Calculated properties

We ran HSE on CsGdO2 (P6_3/mmc, no. 194) and found that its largest spin moment on one atom is 6.844 μB. When Rh4CoSi2 (R-3m, no. 166) (spins parallel) is calculated with GGA-PBEsol, the largest spin moment on one atom is 1.696 μB, the density of states within about 0.4 eV of the Fermi level is 0.881 states/eV per atom and the spin polarisation near the Fermi level is -43.42 %.